Ag_n cluster (n = 4) adsorbed on a 1T-phase HfS2 monolayer, before reaction with the surface
functional: HSE06+D3(BJ)//r2SCAN+rVV10
remark: the same calculation in r2SCAN+rVV10 missed its lab check; the program warned about an electronic state
energy of the heaped or upright form less the flat-lying form: -0.49 eV

5-atom antimony nucleus on the clean GaN(10-10) surface, before reaction with the surface
functional: r2SCAN+rVV10
remark: this method missed its lab check; a larger cell may hold a lower, longer shape
energy of the heaped or upright form less the flat-lying form: 1.05 eV

5-atom Ru cluster on hydroxylated α-Al2O3(0001), with 15.3 bridging OH per nm², before reaction with the surface
functional: r2SCAN+rVV10
remark: this method missed its lab check; the program warned about an electronic state; the flat form isn't level
energy of the heaped or upright form less the flat-lying form: -0.75 eV

a 3-atom Ag cluster on bare WC(0001), ending in W, unreacted with the surface
functional: r2SCAN+rVV10
remark: this method missed its lab check
energy of the heaped or upright form less the flat-lying form: 1.04 eV

a 2-atom Au cluster on Cu(100), unreacted with the surface
functional: RPBE
remark: the same calculation in r2SCAN+rVV10 missed its lab check
energy of the heaped or upright form less the flat-lying form: 1.16 eV

4-atom molybdenum nucleus on the clean MgO(100) surface, before reaction with the surface
functional: PBEsol
remark: the same calculation in r2SCAN+rVV10 missed its lab check; the heaped form may be barely stable, or a saddle
energy of the heaped or upright form less the flat-lying form: 0.79 eV

5-atom Au cluster on bare β-Si3N4(0001), before reaction with the surface
functional: r2SCAN+rVV10
remark: this method missed its lab check; the surface is metastable, as it has a lower form; the flat form isn't level
energy of the heaped or upright form less the flat-lying form: -0.02 eV

supported Ag_5 cluster on θ-TaN(0001) terminated by a complete NH layer at the next N positions, before reaction with the surface
functional: RPBE
remark: the same calculation in r2SCAN+rVV10 missed its lab check; a larger cell may hold a lower, longer shape; an idealized termination
energy of the heaped or upright form less the flat-lying form: 0.31 eV

Co_3 on α-cristobalite SiO2(101) with 4.9 F/nm², before reaction with the surface
functional: rev-vdW-DF2
remark: the same calculation in r2SCAN+rVV10 missed its lab check; rests on an intact structure that is metastable against reacting with the surface; the flat form isn't level
energy of the heaped or upright form less the flat-lying form: 0.04 eV

Bi_5 on Si(100)-(2×1) fully terminated by H at one H per dimer atom, before reaction with the surface
functional: PBEsol
remark: the same calculation in r2SCAN+rVV10 missed its lab check; the flat form isn't level
energy of the heaped or upright form less the flat-lying form: -1.07 eV

Sn5 cluster on Ta(110), before reaction with the surface
functional: RPBE
remark: the same calculation in r2SCAN+rVV10 missed its lab check
energy of the heaped or upright form less the flat-lying form: 0.73 eV

monolayer MoS2 with an adsorbed Pd_5 cluster, before reaction with the surface
functional: rev-vdW-DF2
remark: the same calculation in r2SCAN+rVV10 missed its lab check
energy of the heaped or upright form less the flat-lying form: -0.09 eV

Ti6 cluster on W(110), before reaction with the surface
functional: RPBE
remark: the same calculation in r2SCAN+rVV10 missed its lab check
energy of the heaped or upright form less the flat-lying form: 2.08 eV

a 2-atom Ag cluster on TiN(111), with a full layer of O in the places of the next N, unreacted with the surface
functional: r2SCAN+rVV10
remark: this method missed its lab check; an idealized termination
energy of the heaped or upright form less the flat-lying form: 0.25 eV

2-atom Pt cluster on bare β-Mo2N(001), before reaction with the surface
functional: r2SCAN+rVV10
remark: this method missed its lab check; rests on an intact structure that is metastable against reacting with the surface; the slab's magnetism may be an artefact; the flat form may be barely stable, or a saddle
energy of the heaped or upright form less the flat-lying form: 1.22 eV

graphene with an adsorbed Ti_4 cluster, before reaction with the surface
functional: PBEsol
remark: the same calculation in r2SCAN+rVV10 missed its lab check
energy of the heaped or upright form less the flat-lying form: -0.34 eV